First-principles data

Task: estimate the HSE06 on r²SCAN geometries result for a Ga atom (neighbours O at 1.79, 1.85, 1.88 and 1.90 Å; nearest metal Zn at 3.05 Å; 7.38 Å from the defect) at an O vacancy holding one H (charge 0; as H on metal; the missing O was bonded to 2 Ga and 2 Zn; nearest metals Zn at 1.7 Å, Ga at 2.1 Å, Zn at 2.4 Å, Ga at 2.5 Å and Ga at 3.5 Å) in amorphous oxide of Ga and Zn in the atomic ratio 2:1 (remark: a learned potential made the glass; this form is never the stable one in HSE06).
Answer: s-channel spin population in the atom's projector augmented-wave sphere 0.005 electrons, p-orbital spin population in the atom's PAW sphere 0.004 electrons and d-projected spin population within the atomic PAW sphere 0.002 electrons

Q: What does DFT (r2SCAN) give for an In atom (neighbours O at 2.13, 2.13, 2.17, 2.19, 2.24 and 2.25 Å; nearest metal Ga at 3.10 Å; 5.23 Å from the defect) at an O vacancy (charge +1; the missing O was bonded to 1 In, 1 Ga and 1 Zn; nearest metals In at 2.3 Å, Zn at 2.3 Å, Ga at 2.6 Å, Zn at 3.2 Å and Zn at 3.4 Å) in low-density amorphous InGaZnO4 (5.53 g/cm³) (remark: a learned potential made the glass; it may ionize in a larger cell)?
A: The s-channel spin population in the atom's projector augmented-wave sphere is 0.003 electrons, the p-orbital spin population in the atom's PAW sphere is 0.000 electrons and the d-projected spin population within the atomic PAW sphere is 0.000 electrons.

Q: What does HSE06 on r²SCAN geometries give for an In atom (neighbours O at 2.08, 2.09, 2.11, 2.17 and 2.20 Å; nearest metal Zn at 3.05 Å; 4.82 Å from the defect) at an O vacancy (charge +1; the missing O was bonded to 2 In and 2 Zn; nearest metals In at 2.0 Å, Zn at 2.3 Å, Zn at 2.5 Å, In at 2.7 Å and Zn at 3.2 Å) in amorphous oxide of In and Zn in the atomic ratio 1:2 (remark: a learned potential made the glass; it may ionize in a larger cell; this form is never the stable one in HSE06)?
A: The s-channel spin population in the atom's projector augmented-wave sphere is 0.002 electrons, the p-orbital spin population in the atom's PAW sphere is 0.001 electrons and the d-projected spin population within the atomic PAW sphere is 0.001 electrons.

Q: What does HSE06 on r²SCAN geometries give for a Zn atom (neighbours O at 1.97, 2.00, 2.09, 2.10 and 2.12 Å; nearest metal Ga at 2.88 Å; 4.78 Å from the defect) at an O vacancy (charge +1; the missing O was bonded to 2 Ga and 1 Zn; nearest metals Ga at 1.9 Å, Zn at 2.2 Å, Ga at 2.9 Å, Ga at 3.0 Å and Ga at 3.6 Å) in amorphous Ga-Zn oxide (Ga:Zn = 1:1) (remark: a learned potential made the glass; this form is never the stable one in HSE06)?
A: The s-channel spin population in the atom's projector augmented-wave sphere is 0.002 electrons, the p-orbital spin population in the atom's PAW sphere is 0.002 electrons and the d-projected spin population within the atomic PAW sphere is 0.005 electrons.

Q: What does DFT (r2SCAN) give for a Ga atom (neighbours O at 1.80, 1.84 and 1.87 Å; nearest metal Zn at 2.89 Å; 1.73 Å from the defect) with the most spin in its sphere at an O vacancy (charge +1; the missing O was bonded to 2 Ga and 1 Zn; nearest metals Ga at 1.7 Å, Zn at 1.9 Å, Zn at 2.5 Å, Ga at 3.2 Å and Zn at 3.6 Å) in amorphous Ga-Zn oxide (Ga:Zn = 1:2) (remark: a learned potential made the glass; this form is never the stable one in HSE06)?
A: The s-channel spin population in the atom's projector augmented-wave sphere is 0.071 electrons, the p-orbital spin population in the atom's PAW sphere is 0.094 electrons and the d-projected spin population within the atomic PAW sphere is 0.009 electrons.

Task: estimate the HSE06 on r²SCAN geometries result for an O atom (neighbours Ga at 1.84 Å (which has 5 O), Ga at 1.87 Å (5 O), Ga at 1.90 Å (3 O); 3.86 Å from the defect) at an O vacancy holding one H (charge 0; as H on metal; the missing O was bonded to 3 Ga; nearest metals Ga at 1.8 Å, Ga at 2.0 Å, Ga at 2.2 Å, Ga at 3.2 Å and Ga at 3.3 Å) in amorphous Ga2O3 (remark: a learned potential made the glass; this form is never the stable one in HSE06).
Answer: s-channel spin population in the atom's projector augmented-wave sphere 0.006 electrons and p-orbital spin population in the atom's PAW sphere 0.040 electrons

Q: What does HSE06 on r²SCAN geometries give for an O atom (neighbours Ga at 1.83 Å (which has 4 O), Ga at 1.97 Å (5 O), In at 2.11 Å (4 O); 5.81 Å from the defect) at an O vacancy holding one H (charge 0; as H on metal; the missing O was bonded to 3 Ga; nearest metals Ga at 1.8 Å, Ga at 1.8 Å, Ga at 2.4 Å, Ga at 3.4 Å and Ga at 3.5 Å) in amorphous oxide of In and Ga in the atomic ratio 1:5 (remark: a learned potential made the glass; this form is never the stable one in HSE06)?
A: The s-channel spin population in the atom's projector augmented-wave sphere is 0.006 electrons and the p-orbital spin population in the atom's PAW sphere is 0.065 electrons.

Task: estimate the LAK on r²SCAN geometries result for an In atom (neighbours O at 2.12, 2.15, 2.19, 2.24 and 2.51 Å; nearest metal Ga at 2.97 Å; 3.71 Å from the defect) at an O vacancy (charge +1; the missing O was bonded to 1 In and 2 Ga; nearest metals Ga at 1.7 Å, In at 1.9 Å, Ga at 2.3 Å, In at 2.7 Å and Ga at 3.5 Å) in amorphous oxide of In and Ga in the atomic ratio 1:2 (remark: a learned potential made the glass; this form is never the stable one in HSE06).
Answer: s-channel spin population in the atom's projector augmented-wave sphere 0.024 electrons, p-orbital spin population in the atom's PAW sphere 0.015 electrons and d-projected spin population within the atomic PAW sphere 0.005 electrons

Task: estimate the HSE06 on r²SCAN geometries result for a Ga atom (neighbours O at 1.87, 1.87, 1.92, 2.02 and 2.21 Å; nearest metal Zn at 2.91 Å; 2.2 Å from the defect) at interstitial H (charge 0; as H on metal; nearest metals Zn at 1.9 Å, In at 2.2 Å, Ga at 2.2 Å, Ga at 3.1 Å and Ga at 3.3 Å) in non-crystalline In–Ga–Zn oxide with [In]:[Ga]:[Zn] = 1:3:2 (remark: a learned potential made the glass; the structure isn't a minimum in HSE06; this form is never the stable one in HSE06).
Answer: s-channel spin population in the atom's projector augmented-wave sphere -0.007 electrons, p-orbital spin population in the atom's PAW sphere -0.008 electrons and d-projected spin population within the atomic PAW sphere 0.002 electrons

Task: estimate the HSE06 on r²SCAN geometries result for an In atom (neighbours O at 2.11, 2.14, 2.16 and 2.21 Å; nearest metal In at 2.90 Å; 2.14 Å from the defect) with the most spin in its sphere at an O vacancy holding one H (charge 0; as H on metal; the missing O was bonded to 2 In and 1 Ga; nearest metals In at 2.0 Å, In at 2.1 Å, In at 3.4 Å, In at 3.5 Å and In at 3.7 Å) in amorphous In-Ga oxide (In:Ga = 3:1) (remark: a learned potential made the glass; this form is never the stable one in HSE06).
Answer: s-channel spin population in the atom's projector augmented-wave sphere 0.097 electrons, p-orbital spin population in the atom's PAW sphere 0.064 electrons and d-projected spin population within the atomic PAW sphere 0.010 electrons

Q: What does DFT (r2SCAN) give for an O atom (neighbours Ga at 1.89 Å (which has 4 O), Ga at 1.95 Å (4 O), Ga at 2.00 Å (5 O); 2.4 Å from the defect) at an O vacancy holding two H (charge +1; as H2; the missing O was bonded to 3 Ga; nearest metals Ga at 1.8 Å, Ga at 2.2 Å, Ga at 2.3 Å, Ga at 3.3 Å and In at 3.4 Å) in amorphous In-Ga oxide (In:Ga = 1:1) (remark: a learned potential made the glass; it may ionize in a larger cell; this form is never the stable one in HSE06)?
A: The s-channel spin population in the atom's projector augmented-wave sphere is 0.006 electrons and the p-orbital spin population in the atom's PAW sphere is 0.027 electrons.

Task: estimate the HSE06 on r²SCAN geometries result for an In atom (neighbours O at 2.02, 2.05, 2.10, 2.13 and 2.33 Å; nearest metal Ga at 3.04 Å; 5.16 Å from the defect) at an O vacancy (charge +1; the missing O was bonded to 1 In, 1 Ga and 2 Zn; nearest metals Zn at 1.8 Å, In at 2.0 Å, Zn at 2.3 Å, Ga at 2.5 Å and Zn at 3.2 Å) in amorphous In-Ga-Zn oxide (In:Ga:Zn = 1:1:2) (remark: a learned potential made the glass; it may ionize in a larger cell; this form is never the stable one in HSE06).
Answer: s-channel spin population in the atom's projector augmented-wave sphere 0.004 electrons, p-orbital spin population in the atom's PAW sphere 0.002 electrons and d-projected spin population within the atomic PAW sphere 0.001 electrons

Q: What does HSE06 on r²SCAN geometries give for a Zn atom (neighbours O at 1.91, 1.98 and 2.00 Å; nearest metal Zn at 2.84 Å; 2.47 Å from the defect) at an O vacancy (charge +1; the missing O was bonded to 4 Zn; nearest metals Zn at 1.8 Å, Zn at 2.1 Å, Zn at 2.3 Å, Zn at 2.5 Å and Zn at 3.4 Å) in amorphous oxide of Ga and Zn in the atomic ratio 1:5 (remark: a learned potential made the glass; this form is never the stable one in HSE06)?
A: The s-channel spin population in the atom's projector augmented-wave sphere is 0.019 electrons, the p-orbital spin population in the atom's PAW sphere is 0.023 electrons and the d-projected spin population within the atomic PAW sphere is 0.013 electrons.

Q: What does DFT (r2SCAN) give for an In atom (neighbours O at 2.13, 2.14, 2.14, 2.15 and 2.24 Å; nearest metal Ga at 3.26 Å; 5.5 Å from the defect) at an O vacancy holding one H (charge 0; as H on metal; the missing O was bonded to 3 In; nearest metals In at 2.1 Å, In at 2.1 Å, In at 3.1 Å, In at 3.7 Å and Ga at 3.7 Å) in non-crystalline In–Ga–Zn oxide with [In]:[Ga]:[Zn] = 10:1:1 (remark: a learned potential made the glass; it may ionize in a larger cell; this form is never the stable one in HSE06)?
A: The s-channel spin population in the atom's projector augmented-wave sphere is 0.006 electrons, the p-orbital spin population in the atom's PAW sphere is 0.002 electrons and the d-projected spin population within the atomic PAW sphere is 0.001 electrons.